Calculated properties

formula & space group & system & functional & remark & CBM effective mass [m0] \\
\hline
Ga2TeSe & R3m & - & PBE+D3(BJ) & doubtful: the gap is so narrow that the bands may be inverted & 0.08 \\
Sr2HfGeO6 & Fm-3m & - & PBEsol & - & 0.37 \\
AlGa2B3P6 & Cm & - & LDA & doubtful & 0.33 \\
ZnSn3O4 & I4mm & - & PBE+D3(BJ) & - & 0.34 \\
CdSnS3 & R-3 & - & PBEsol & doubtful: the gap is so narrow that the bands may be inverted & 0.06 \\
InAlO3 & R32 & - & PBE & - & 0.25 \\
CdCo2Sb2P6O24 & R-3 & - & PBE+U & - & 3.45 \\
MoSeTe & Cm & isolated sheet, 1-layer & rev-vdW-DF2 & - & 0.64 \\
Sc4AlN5 & C2/m & - & PBE & doubtful: the gap is so narrow that the bands may be inverted & 0.27 \\
Cs2LiAgCl4 & P4mm & - & PBE+D3(BJ) & - & 0.40 \\
Cu3AlIn2O6 & C2/m & - & PBEsol & - & 0.54 \\
Mo2SSe3 & Cm & isolated sheet, 2-layer-thick film & PBE+D3(BJ) & doubtful & 0.71 \\
HfZrBr8 & P2 & - & PBE+D3(BJ) & doubtful & 5.10 \\
BiSbTe3 & R3m & isolated sheet, 2-layer-thick film & LDA & - & 0.08 \\
Cu4Br3Cl & P-43m & - & PBE+SOC & - & 0.15 \\
Be2ZnF6 & C222 & - & r2SCAN & - & 0.77 \\